Calculated properties

Formula & Symmetry & System & Functional & Remark & Axial hyperfine parameter b of ⁹¹Zr (defined by A∥ = a + 2b) [MHz] \\
\hline
monoclinic ZrO2 & P21/c & La on Zr's site next to interstitial H, charge -1, spin 1/2, about C1 symmetry, nucleus: Zr with 7 O at 2.06 to 2.28 Å, 3.58 Å from the atom with the most spin & HSE06 hybrid DFT & hardly checked against measurements for such a metal; this charge is never the stable one; the orbital term is left out, and may be large; the isotropic part lacks core polarization & 0.66 \\
ordered Hf$_{0.5}$Zr$_{0.5}$O$_{2}$ & Pc, monoclinic & Sc atom occupying a Hf lattice site adjacent to a W atom occupying a Hf lattice site (Sc$_{Hf}$–W$_{Hf}$), polar orthorhombic phase, Hf and Zr in alternate (001) planes, charge 0, spin 1/2, about C1 symmetry, nucleus: Zr with 7 O at 2.03 to 2.25 Å, 3.47 Å from the atom with the most spin & HSE06 hybrid DFT & hardly checked against measurements for such a metal; the isotropic part lacks core polarization & -0.47 \\